{"compound": "SnSi5Ge6", "space_group": "P3m1", "system": "Ga substituting for Si (site 3 of 5), 1 in 15", "method": "DFT (r2SCAN)", "remark": "doubtful: it includes the strain energy of another functional's geometry", "substitution energy [eV]": -0.21}
{"compound": "Ti2WMoSi4", "space_group": "Pmm2", "system": "Sc substituting for Ti (next to 4 Mo, 6 Si and 2 Ti), 1 in 8", "method": "DFT-PBEsol", "substitution energy [eV]": 0.55}
{"compound": "(100) Fe2Ni3 surface", "space_group": "C2/m", "system": "film 3.6 angstroms in thickness", "method": "DFT-PBEsol", "surface energy [J/m²]": 2.61}
{"compound": "Li6SbAs", "space_group": "Amm2", "method": "AM05", "mean electron effective mass [electron masses]": 0.28}
{"compound": "NbRh", "space_group": "P4/mmm", "system": "Nb-site Zr, on 1 of 16 sublattice sites", "method": "DFT (r2SCAN)", "density of states within about 0.4 eV of the Fermi level [states/eV per atom]": 0.830}
{"compound": "SrSO3", "space_group": "P2_1/m", "measured": "SrSO3 (phase not stated): formation enthalpy = -1177 kJ/mol, or -2.44 eV/atom (298 K)", "method": "SevenNet-l3i5 (machine-learned potential)", "formation energy [eV per atom]": -2.17}
{"compound": "Mg2Zn3S3Se2", "space_group": "R3m", "method": "SevenNet-0 (machine-learned potential)", "volume [Å³ per atom]": 22.7}
{"compound": "(001) LiInO2 surface", "space_group": "I4_1/amd", "system": "film 4.8 angstroms in thickness", "method": "HSE06@PBE", "computed smallest direct gap [eV]": 2.492}
{"compound": "wurtzite SiGe", "method": "DFT (r2SCAN)", "volume [Å³ per atom]": 21.3}
{"compound": "NaSbTeSe", "space_group": "P2/m", "method": "DFT (r2SCAN)", "highest zone-centre vibration of the computed cell [cm⁻¹]": 188.5}
{"compound": "BaPbTi2O6", "space_group": "Pmm2", "method": "SCAN", "remark": "doubtful: it relaxed to a cell whose proportions differ from the given one's by over 8%", "volume [Å³ per atom]": 12.8}
{"compound": "(100) Au3CuSn4 surface", "space_group": "C2/m", "system": "film 16.2 angstroms in thickness", "method": "PW91", "remark": "doubtful: it includes the strain energy of another functional's geometry", "surface energy [J/m²]": 0.91}
{"compound": "(101) TiV4Si3 surface", "space_group": "I4/mcm", "system": "film 10.6 angstroms in thickness", "method": "DFT (r2SCAN)", "computed band gap [eV]": 0.00}
{"compound": "Ru2Co3Si5", "space_group": "P4/mmm", "method": "DFT-PBE", "remark": "doubtful: it includes the strain energy of another functional's geometry", "formation energy [eV per atom]": -0.44}
{"compound": "(100) W2MoSi6 surface", "space_group": "C2/m", "system": "film 11.7 angstroms in thickness", "method": "DFT-PBEsol", "work function [eV]": 4.46}
{"compound": "LiFeN", "space_group": "P63mc", "system": "(11-20) surface, 8.8 Å film", "method": "PW91", "remark": "doubtful", "work function [eV]": 3.35}
{"compound": "L12-ordered AgAu3", "method": "DFT-PBEsol", "density of states within about 0.4 eV of the Fermi level [states/eV per atom]": 0.271, "shear modulus (Hill average) [GPa]": 30.33, "Young's modulus (Hill average) [GPa]": 85.61, "energy of mixing from Ag and Au in the Fm-3m structure [meV/atom]": -47.45}
{"compound": "Au", "space_group": "Fm-3m", "system": "Ag substituting for Au, 1 in 27", "method": "DFT-PBEsol", "lattice constant a [Å]": 4.102, "mean distance from the doped site to its 12 nearest neighbours [Å]": 2.891, "change in volume per atom [%]": -0.154}
{"compound": "(010) HfTiGe2 surface", "space_group": "Amm2", "system": "film 3.8 angstroms in thickness", "method": "DFT-PBEsol", "surface energy [J/m²]": 1.88}
{"compound": "Ge6TeSe5", "space_group": "Cm", "system": "neutral vacancy on the Ge sublattice (site 3 of 4), 36-atom cell, chemical potentials of the pure elements", "method": "DFT-PBE", "remark": "doubtful: it includes the strain energy of another functional's geometry", "formation energy [eV]": 0.35}
{"compound": "(11-20) ilmenite CdSnO3 surface", "space_group": "R-3", "system": "film 8.2 angstroms in thickness", "method": "DFT-PBE", "ionization potential [eV]": 6.78}
{"compound": "Mg3FeSi2O8", "space_group": "Pmc2_1", "method": "LAK", "remark": "doubtful: it includes the strain energy of another functional's geometry", "formation energy [eV per atom]": -2.88}
{"compound": "SnSiSSe3", "system": "sheet", "method": "HSE03", "remark": "doubtful", "electron affinity [eV]": 5.56}
{"compound": "(10-10) HfZrC2 surface", "space_group": "R-3m", "system": "film 5.7 angstroms in thickness", "method": "DFT (LDA)", "density of states within about 0.2 eV of the Fermi level [states/eV per atom]": 0.641}
{"compound": "(110) zinc-blende HfC surface", "system": "film 14.3 angstroms in thickness", "method": "hybrid DFT (HSE06)", "electron affinity [eV]": 2.74}
{"compound": "GaAl", "space_group": "R-3m", "method": "optB88-vdW", "remark": "doubtful", "density of states within about 0.4 eV of the Fermi level [states/eV per atom]": 0.372}
{"compound": "HfMn3Fe3Ge6", "space_group": "P2", "method": "DFT (r2SCAN)", "net magnetic moment [μB per atom]": 1.01}
{"compound": "(001) CdO surface", "space_group": "Fm-3m", "system": "film 7.2 angstroms in thickness", "method": "DFT-PBE", "mean distance to the nearest neighbour [Å]": 2.383, "distance between the film's outermost nuclei [Å]": 4.777, "shortest distance between two atoms [Å]": 2.378}
{"compound": "(11-20) BeZn2S2Se surface", "space_group": "P3m1", "system": "film 5.6 angstroms in thickness", "method": "DFT (r2SCAN)", "ionization potential [eV]": 6.23}
{"compound": "HfZr3O8", "space_group": "Pmm2", "system": "neutral Zr vacancy (site 1 of 2), 24-atom cell, from the pure elements", "method": "DFT-PBEsol", "formation energy [eV]": 16.90}
{"compound": "Li2AgAl3O6", "space_group": "C2/m", "system": "neutral O vacancy (site 3 of 3), 36-atom cell", "method": "HSE06@PBE", "computed widest gap near the Fermi level [eV]": 2.265, "computed gap between filled and empty levels [eV]": 2.265}
{"compound": "In3GaSe4", "space_group": "Cm", "system": "sheet, 2 layers thick", "method": "HSE06@PBE", "computed band gap [eV]": 1.69}